gaseous AlH(SiCl3)(CH3) by ωB97X-D3(BJ) → μ 2.79 D
gaseous Sn(GeH3)Cl3 by PBE0-D3(BJ) → μ 4.04 D, energy of the highest occupied molecular orbital -8.60 eV, computed HOMO–LUMO gap 6.30 eV, zero point energy 70.8 kJ/mol, standard molar entropy at 298 K 414 J/(mol K), harmonic wavenumber of the strongest infrared band 753 cm⁻¹
gaseous AlCl2(NH2), name: amidodichloroaluminium by ωB97M-V without VV10//ωB97X-D3(BJ) → dipole moment μ 2.25 D
gaseous Bi(vinyl)3 by PBE0-D3(BJ) → μ 0.02 D, energy of the highest occupied molecular orbital -6.74 eV, computed HOMO–LUMO gap 6.20 eV, zero point energy 328.1 kJ/mol, standard molar entropy at 298 K 416 J/(mol K), harmonic wavenumber of the strongest infrared band 1255 cm⁻¹